Simulation summary

Formula; Space group; System; Method; Remark; Result
AuSrP; #71; substitutional S impurity at the P site (S_P), 1 in every 8 substituted; PBEsol; -; density of states N(E) averaged over approximately EF ± 0.4 eV 0.187 states/eV per atom
MoTi₄C₄N; #166; substitutional O impurity at the N site (O_N), 1 in every 4 substituted; HSE06; -; density of states N(E) averaged over approximately EF ± 0.4 eV 0.278 states/eV per atom
θ-MnN; #139; substitutional Cd impurity at the Mn site (Cd_Mn), 1 in every 16 substituted; r2SCAN+rVV10; -; "density of states N(E) averaged over approximately EF ± 0.4 eV 0.275 states/eV per atom; spin polarization near EF 3.55 %; total spin moment ms of the cell 4.55 Bohr magnetons; largest on-site spin moment 3.538 Bohr magnetons"
Ga₂Pt₉Y; #123; neutral Ga vacancy (V_Ga), 24-site supercell; vdW-DF2; -; density of states N(E) averaged over approximately EF ± 0.4 eV 0.695 states/eV per atom
RhLaSi₂; #11; neutral Si vacancy (V_Si) (6-fold site), 32-site supercell; PBEsol; -; density of states N(E) averaged over approximately EF ± 0.4 eV 0.481 states/eV per atom
Pd8Ga2Ge; Immm; neutral Ga-on-Pd antisite (next to 2 Ga, 2 Ge and 8 Pd), 33-atom cell; HSE12s; -; density of states N(E) averaged over approximately EF ± 0.4 eV 0.257 states/eV per atom
Sr4YSe5; I4/m; neutral Sr vacancy, 30-atom cell; r2SCAN; -; density of states N(E) averaged over approximately EF ± 0.4 eV 0.180 states/eV per atom
Zr₂Hf₅C₃N₄; #8; substitutional Se impurity at the N site (Se_N) (site 3 of 4), 1 in every 12 substituted; PBEsol; -; density of states N(E) averaged over approximately EF ± 0.4 eV 0.254 states/eV per atom
Pd₅S₂; #2; substitutional Mn impurity at the Pd site (Mn_Pd) (10-fold site), 1 in every 20 substituted; PBEsol; doubtful: the average over energy may be far from the value at the Fermi level itself, and can even change the other way; density of states N(E) averaged over approximately EF ± 0.4 eV 0.574 states/eV per atom
inverse perovskite InSc₃N; -; substitutional Ga impurity at the In site (Ga_In), 1 in every 7 substituted; HSE06; -; density of states N(E) averaged over approximately EF ± 0.4 eV 0.386 states/eV per atom
Zn₃Ca₂; #71; substitutional Al impurity at the Zn site (Al_Zn) (site 1 of 2), dopant: Al, 16.7%; r2SCAN; -; density of states N(E) averaged over approximately EF ± 0.4 eV 0.455 states/eV per atom
cubic SnNb₃; -; substitutional La impurity at the Nb site (La_Nb), 1 in every 24 substituted; r2SCAN+rVV10; -; density of states N(E) averaged over approximately EF ± 0.4 eV 1.017 states/eV per atom